Simulation summary

Compound & Case & Functional & Remark & 0 K dissociation energy [eV] \\
\hline
gas-phase dissociation RhH(chd)⁺ (rearranged) → RhH + chd⁺ & chd: 1,3-cyclohexadiene & ωB97M-V//ωB97X-D3(BJ) & not checked against measurements & 3.49 \\
the gas-phase dissociation In(OH)⁺ → In + OH⁺ & - & ωB97M-V//ωB97X-D3(BJ) & not checked against measurements & 7.87 \\
gas-phase dissociation Si(O)MeF⁻ → Si(O)Me + F⁻ & - & ωB97M-V//ωB97X-D3(BJ) & not checked against measurements & 3.78 \\
F loss from YF$_3$⁺ to give YF$_2$⁺ in the gas phase & - & ωB97M-V//ωB97X-D3(BJ) & not checked against measurements & 0.80 \\
the gas-phase dissociation PH(NH2)⁺ → PH + NH2⁺ & - & ωB97M-V//ωB97X-D3(BJ) & not checked against measurements & 7.21 \\
gas-phase dissociation WCl5(SMe)⁻ → WCl4(SMe)⁻ + Cl & - & ωB97M-V//ωB97X-D3(BJ) & not checked against measurements; far from the other functionals & 2.58 \\
cleavage of free SiHBr$_2$⁺ into SiBr$_2$ and H with the charge retained on the H fragment & - & ωB97M-V//ωB97X-D3(BJ) & not checked against measurements & 7.79 \\
gas-phase dissociation Ta(SiMe3)F4⁺ (rearranged) → Ta(SiMe3)F3⁺ + F & - & ωB97M-V//ωB97X-D3(BJ) & not checked against measurements & 5.20 \\